| Compound | Case | Method | Remark | Result |
|---|---|---|---|---|
| cleavage of the Ge–Si bond by aqueous OH⁻ in the Ge(SiH3)(OH)2-SiH3 cluster model of SiGe | 2 further explicit waters, etchant at 1 mol/L, associative path | PBE0-D3(BJ)/SMD//B3LYP-D4 | this method missed its lab check; the change with temperature is unreliable; ωB97M-V's barriers for Ge and SiGe are far above those from measured etch rates | log10 of the reaction rate per bond in 1/s from the Eyring equation at 80 °C with 1 M etchant 2.4 |
| single N atom adsorbed on clean InAs(110) | - | rev-vdW-DF2 | not checked against measurements; the adatom is metastable, as it's lower once it enters or rearranges the surface | adsorption energy referenced to the isolated gas-phase atom (negative if bound) -2.779 eV |
| additional cobalt atom in the amorphous Zr2Al2O7 matrix | mean over cells' lowest sites | DD-PBE0 on r2SCAN geometries | not checked against measurements; a learned potential made the glass; an electronic state is unsure; this method may prefer other sites; charge or spin leaves the guest in some cells | ε(0/1−) − Ev 5.14 eV |
| 4H-SiC | beryllium-magnesium pair (Be(Si)–Mg(Si)), on the quasi-cubic site of Si and the quasi-cubic site of Si, net spin 0 μB at charge -2 and 1 μB at charge -3, in a metastable form at charge -3 | DFT-r2SCAN | the spin is unsure; the pair isn't bound at some charges; such values missed their lab check | free-to-bound emission linewidth at 0 K (electron capture in charge state -2) 0.37 eV; free-to-bound emission linewidth at 0 K (hole capture in charge state -3) 0.30 eV |
| the Wulff shape of zinc blende (F-43m) GaN | with water at a chemical potential of -1.5 eV from a free molecule's energy at 0 K, built from the faces (110) | r2SCAN+rVV10 | not checked against measurements | A_(110)/A_tot 100 % |
| (0001) face of beta-Si3N4 carrying 6.0 NH2 sites and 6.0 NH sites per nm² | band of the Si-N stretch of NH2 bonded to Si (mixed with the motion of the slab's own bonds; 5 modes per cell) at the reacting site before the step N-H* + Hf(NEtMe)4 → N-Hf(NEtMe)3* + HNEtMe, 1.5 nm² cell | DFT-PBEsol | not checked against measurements; rough, from few k-points | sum of the two in-plane components of the infrared intensity per cell 430 km/mol |
| Si–N bond cleavage by aqueous H2F3⁻ in the silicon nitride cluster model Si(NH2)F2-N(SiH3)2 | 3 further explicit waters, etchant at 1 mol/L, associative path | ωB97M-V/C-PCM//B3LYP-D4 | this method missed its lab check; in ωB97M-V/SMD it lies below a neighboring minimum, so is no barrier from that side | relative Gibbs energy of TS2 (2 H transfers, 25 °C, separated reactants = 0) 5.3 kJ mol⁻¹ |
| bilayer of α-In2Se3-type In2Te3 (fourfold side up) on α-In2Se3-type In2Te3 (fourfold side down) with its upper layer shifted 1/6 of the cell's long diagonal from AbBcA AbCcA stacking | sites lettered from the bottom, anions in capitals, AbBcA BcAaB is at 1/3 | r2SCAN+rVV10 | not checked against measurements; a layer's own planes slip at some shifts, so it may keep its form only by symmetry | ΔE relative to AbBcA BcAaB stacking 61.42 meV per unit cell; vertical distance between the nearest atomic planes of adjacent layers 3.345 Å |